| Formula | Space group | Case | Functional | Remark | Step formation energy per period [meV] | Step formation energy per length [meV/Å] |
|---|---|---|---|---|---|---|
| cubic Ni (nickel) | Fm-3m | [010] step on the (100) surface, no reconstruction, monolayer-high, from the (301) vicinal surface with 5.2 Å wide terraces | r2SCAN+rVV10 on rescaled PBEsol geometries | this method missed its lab check | 379 | 109.1 |